Computed values

[r²SCAN+rVV10 with HSE06 band edges] 1L MoSe2 on a Tl (0001) electrode (remark: this method failed a lab check: a barrier's change between two contacts, against spectra): electron barrier = 0.335 eV, hole barrier = 1.47 eV